Simulation summary

## CuRu2Cl6 [Cm]
r²SCAN results
D_calc: 4.32 g/cm^3
decomposition energy (negative if stable): 30 meV per atom
E_coh per atom: 3.38 eV/atom

## FeCoP [Pnma]
r²SCAN results
D_calc: 7.50 g/cm^3
decomposition energy (negative if stable): -30 meV per atom
E_coh per atom: 4.69 eV/atom
D(EF): 0.25 per eV per atom

## trigonal NbTa2B6 [P-3m1, trigonal]
r²SCAN results
D_calc: 9.80 g/cm^3
decomposition energy (negative if stable): 56 meV per atom
E_coh per atom: 7.31 eV/atom
D(EF): 0.10 per eV per atom

## orthorhombic NiSi [Cmcm, orthorhombic]
r²SCAN results
D_calc: 6.34 g/cm^3
decomposition energy (negative if stable): 184 meV per atom
E_coh per atom: 4.95 eV/atom
D(EF): 0.33 per eV per atom
experiment: NiSi (Pnma): density 5.99 g/cm³

## monoclinic CrC16S7F48 [Cm, monoclinic]
r2SCAN+rVV10 results
D_calc: 2.44 g/cm^3

## tetragonal CdTi2Sb3 [P-4m2, tetragonal]
r²SCAN results
D_calc: 7.34 g/cm^3
E_coh per atom: 3.29 eV/atom
D(EF): 0.544 per eV per atom

## monoclinic V4NbO4 [C2/m, monoclinic]
r²SCAN results
D_calc: 6.44 g/cm^3
E_coh per atom: 5.92 eV/atom
D(EF): 0.285 per eV per atom

## orthorhombic AgRa6S5 [Cmcm, orthorhombic]
r2SCAN+rVV10 results
D_calc: 6.21 g/cm^3
decomposition energy (negative if stable): 17 meV per atom
E_coh per atom: 4.30 eV/atom
D(EF): 0.28 per eV per atom

## tetragonal Co14Th2B [P4_2/mnm, tetragonal]
r²SCAN results
D_calc: 9.94 g/cm^3
decomposition energy (negative if stable): 3 meV per atom
E_coh per atom: 5.07 eV/atom
D(EF): 0.69 per eV per atom

## orthorhombic Lu2SrO4 [Pnma, orthorhombic]
r²SCAN results
D_calc: 8.56 g/cm^3
E_coh per atom: 6.75 eV/atom

## A15 SnTa3
GGA-PBEsol results
D_calc: 15.10 g/cm^3
decomposition energy (negative if stable): 2 meV per atom
D(EF): 1.36 per eV per atom

## RaZn3O4 [P2/c]
r2SCAN+rVV10 results
D_calc: 6.60 g/cm^3
decomposition energy (negative if stable): 67 meV per atom
E_coh per atom: 4.14 eV/atom

## triclinic Hf6O11F2 [P-1, triclinic]
r²SCAN results
D_calc: 9.79 g/cm^3
decomposition energy (negative if stable): 50 meV per atom
E_coh per atom: 7.53 eV/atom

## tetragonal MnCu11As4S13 [I-4, tetragonal]
r²SCAN results
D_calc: 4.61 g/cm^3
decomposition energy (negative if stable): 20 meV per atom
E_coh per atom: 3.65 eV/atom
D(EF): 0.41 per eV per atom

## KNi4P3 [P4/mmm]
GGA-PBEsol results
D_calc: 4.94 g/cm^3
decomposition energy (negative if stable): 37 meV per atom
D(EF): 0.64 per eV per atom

## trigonal AlSi4C4N [P3m1, trigonal]
r²SCAN results
D_calc: 3.23 g/cm^3
decomposition energy (negative if stable): 26 meV per atom
E_coh per atom: 6.29 eV/atom